crystal & case & functional & remark & mean Z*$_{aa}$(O) [e] & mean oxygen dynamical effective charge along the b axis [e] & mean Born effective charge Z*$_{cc}$ of O [e] \\
\hline
rock-salt MgO supercell with 2 of its 16 Mg atoms replaced by Be & one quasi-random cell, (111) film clamped to the lattice of TiN, space group P1, pseudocubic axes a ≤ b ≤ c & PBEsol on r2SCAN+rVV10 geometries & not checked against measurements & -1.96 & -1.96 & -1.97 \\
CaSnO$_3$ perovskite & stress-free Pnma crystal, a ≤ b ≤ c along the pseudocubic cell edges & PBEsol on r2SCAN+rVV10 geometries & not checked against measurements & -2.19 & -2.23 & -2.23 \\
rutile TiO2 with 2 Al for Ti and 1 O vacancy in 8 formula units & lowest arrangement found, (110) film strained 50% of the way to the lattice of SnO2, space group P1, the ideal rutile cell's axes a ≤ b & PBEsol on r2SCAN+rVV10 geometries & not checked against measurements & -2.56 & -2.59 & -2.80 \\
anatase TiO2 with 2 Zr for Ti in 8 formula units & one quasi-random cell, stress-free, space group P-1, the ideal anatase cell's axes a ≤ b & PBEsol on r2SCAN+rVV10 geometries & not checked against measurements & -3.13 & -3.11 & -2.73 \\
layered Ruddlesden-Popper perovskite Ca$_4$Zr$_3$O$_{10}$ & P21/c symmetry, relaxed to zero stress, a ≤ b along the ideal RP parent axes & PBEsol on r2SCAN+rVV10 geometries & not checked against measurements; the Ruddlesden-Popper cell can't hold tilts that may lower it & -2.68 & -2.68 & -2.59 \\
rutile TiO2 with 1 Mg for Ti and 1 interstitial Mg in 16 formula units & lowest arrangement found, stress-free, space group Cm, the ideal rutile cell's axes a ≤ b & PBEsol on r2SCAN+rVV10 geometries & not checked against measurements; the rutile cell can't hold a distortion that may lower it & -2.68 & -2.69 & -3.40 \\
SrZrO$_3$ perovskite & epitaxial (110) film, in-plane biaxial strain of +2%, orthorhombic Pnma, pseudocubic cell with a ≤ b & PBEsol on r2SCAN+rVV10 geometries & not checked against measurements & -2.83 & -2.83 & -2.78 \\
anatase TiO$_2$ with 1 Ti replaced by Si in a supercell of 16 formula units & relaxed to zero stress, P$\bar{4}$m2 symmetry, referred to the ideal anatase cell with a ≤ b & PBEsol on r2SCAN+rVV10 geometries & not checked against measurements & -3.16 & -3.16 & -2.78 \\
rock-salt MgO with 2 Be for Mg in 16 formula units & one quasi-random cell, (111) film clamped to the lattice of VN, space group P1, pseudocubic axes a ≤ b ≤ c & PBEsol on r2SCAN+rVV10 geometries & not checked against measurements & -1.96 & -1.96 & -1.96 \\
anatase TiO$_2$ with 4 Ti replaced by Si in a supercell of 8 formula units & single quasirandom supercell with P2221 symmetry at zero stress, a ≤ b along the ideal anatase axes & PBEsol on r2SCAN+rVV10 geometries & not checked against measurements & -2.49 & -2.49 & -2.29 \\
rock-salt MgO supercell with 2 of its 16 Mg atoms replaced by Be & epitaxial (111) film, in-plane biaxial strain of +1%, single quasirandom supercell with P1 symmetry, a ≤ b ≤ c in pseudocubic notation & PBEsol on r2SCAN+rVV10 geometries & not checked against measurements & -1.96 & -1.96 & -1.97 \\
Si-substituted rutile TiO$_2$ (1 Si_Ti per 8-f.u. cell) & C2/m film in (110) orientation, epitaxial strain η = -2%, ideal rutile axes labeled so that a ≤ b & PBEsol on r2SCAN+rVV10 geometries & not checked against measurements; for one orientation of the dopants & -2.76 & -2.76 & -3.40 \\
perovskite (SrTiO$_3$)_4 cell with Y occupying 1 and Nb occupying 1 of the Ti positions & most stable configuration found, fully relaxed, P1 symmetry, pseudocubic a ≤ b ≤ c & PBEsol on r2SCAN+rVV10 geometries & not checked against measurements & -2.76 & -2.77 & -2.80 \\
Ruddlesden-Popper Sr$_2$TiO$_4$ with 2 K_Sr + 2 Ta_Ti in a supercell of 4 formula units & lowest arrangement found, stress-free, space group P4mm, the ideal Ruddlesden-Popper cell's axes a ≤ b & PBEsol on r2SCAN+rVV10 geometries & not checked against measurements & -2.86 & -2.86 & -2.49 \\
rock-salt MgO with 4 Be for Mg in 16 formula units & one quasi-random cell, (111) film at +2% biaxial strain, space group P1, pseudocubic axes a ≤ b ≤ c & PBEsol on r2SCAN+rVV10 geometries & not checked against measurements; for one orientation of the dopants & -1.95 & -1.95 & -1.94 \\
Y-substituted anatase TiO$_2$ with 2 Y on the Ti sublattice and 1 vacancy on the O sublattice per 12 f.u. & most stable of the configurations tested, unstressed, P1 space group, axes in the ideal anatase setting with a ≤ b & PBEsol on r2SCAN+rVV10 geometries & not checked against measurements & -3.00 & -2.65 & -2.67 \\